At the r2SCAN level, Mn2ZrAl [Fm-3m] shows an average volume per atom of 16.1 A^3/atom. At the r2SCAN level, gamma-tristrontium tungstate shows a D_calc of 6.29 g/cm3.